Calculated properties

With r2SCAN, we obtain for an Y_Ni center in nickel monoaluminide in Pm-3m, No. 221 an Y Bader charge of 1.16 e, an Y magnetic moment of 0 μ_B, a defect relaxation volume of 21.6 Å³, a minimum Y-Al distance of 2.73 angstrom and a minimum Y-Ni distance of 2.84 angstrom. Calculations on interstitial Y in amorphous TaC (relaxed from the largest voids, mean over sites) with r2SCAN (remark: a learned potential made the glass) yield an Y Bader charge at the local minimum of 1.64 e, an atomic volume of Y at its relaxed site from Bader analysis of 13.1 Å³, a μ(Y) at the equilibrium site of 0 μ_B and a nearest-neighbor distance of Y in the relaxed structure of 2.34 angstrom.